Calculated properties

Q: What does HSE give for the Sc_Mg–Va_Mg complex in magnesium monoxide (charge +1, spin 1, about C2v symmetry, nucleus: Mg with 6 O at 2.00 to 2.23 Å, 2.23 Å from the atom with the most spin, mean of 2 alike) (remark: HSE06, which gave the structure, may spread the hole too far)?
A: The ²⁵Mg quadrupolar coupling constant CQ is 5.51 MHz, the EFG asymmetry parameter η is 0.09, the N↑ − N↓ in the atom's Voronoi cell is 0.007 electrons, the PAW-sphere s spin population of the atom is -0.002 electrons, the p-orbital spin population in the atom's PAW sphere is 0.001 electrons and the d-orbital spin population in the atom's PAW sphere is 0.002 electrons.